- Zr3Si [#86], (100) surface plane: r²SCAN workfunction 3.5 eV